DFT results

Task: estimate the DFT (r2SCAN) result for Lu2ZrO5 (Cmcm, No. 63).
Answer: Debye velocity v_D 3.13 km/s, maximum speed of sound in any direction 6.16 km/s, minimum sound velocity over all directions 1.72 km/s, characteristic acoustic impedance of the polycrystalline material 41.3 MRayl and Cahill–Watson–Pohl κ_L,min at T = 300 K 0.92 W/m-K